Computed values

Compound	Symmetry	System	Theory	Result	lab value
potassium fluorogermanate (K₂GeF₆)	No. 164	-	r²SCAN+rVV10	density 3.61 g/cm³; energy above competing phases -72 meV/atom; cohesive energy 4.30 eV/atom	density = 3.32 g/cm³
HgCuTeBr	No. 51	-	r2SCAN	density 6.77 g/cm³; energy above competing phases 39 meV/atom; cohesive energy 2.28 eV/atom	-
Ag₃Mg₂O₆As	No. 8	-	r2SCAN	density 5.29 g/cm³; energy above competing phases 135 meV/atom; cohesive energy 4.08 eV/atom	-
copper monoselenide (CuSe)	No. 164	without spin polarization	r2SCAN	density 6.01 g/cm³; cohesive energy 3.41 eV/atom; states at Fermi level 0.523 per eV per atom	CuSe (P63/mmc): cohesive energy = 603 kJ/mol (heats of formation); CuSe (klockmannite, P63/mmc): density = 6.12 g/cm³ (calculated from X-ray cell)
titania (TiO₂)	No. 12	-	r2SCAN	density 3.53 g/cm³; cohesive energy 6.75 eV/atom	TiO2 (rutile, P42/mnm): cohesive energy = 6.63 eV per atom; TiO2 (tetragonal 4/mmm): density = 4250 kg/m³, or 4.25 g/cm³ (single crystal)
Ti₆Hg₃N₄	No. 194	-	PBEsol	density 9.30 g/cm³; energy above competing phases 18 meV/atom; states at Fermi level 0.33 per eV per atom	-
SnPt₄	No. 65	-	r2SCAN	density 18.54 g/cm³; cohesive energy 5.49 eV/atom; states at Fermi level 0.569 per eV per atom	-
ReMo₂Ti₂ScCu₁₂Cs₆Te₈Se₁₂S₄	No. 6	-	r2SCAN	density 4.97 g/cm³; energy above competing phases 85 meV/atom; cohesive energy 3.72 eV/atom	-
InNaGeSe₄	No. 82	-	r²SCAN+rVV10	density 4.54 g/cm³; energy above competing phases 14 meV/atom; cohesive energy 3.36 eV/atom	-
bismuth trisulfide (Bi₂S₃)	No. 70	-	r²SCAN+rVV10	density 6.07 g/cm³; energy above competing phases 46 meV/atom; cohesive energy 3.27 eV/atom	Bi2S3 (Pnma): cohesive energy = 1393.7 kJ/mol (298 K, standard enthalpy of atomisation); Bi2S3 (bismuthinite, Pnma): density = 6.88 g/cm³ (single crystal, X-ray density, X-ray diffraction)
Hg₄Zr₄C₃	No. 164	-	r2SCAN	density 10.30 g/cm³; cohesive energy 4.95 eV/atom; states at Fermi level 0.334 per eV per atom	-
Ni₁₄MoSi	No. 123	-	r2SCAN	density 9.11 g/cm³; energy above competing phases 50 meV/atom; cohesive energy 4.79 eV/atom; states at Fermi level 1.10 per eV per atom	-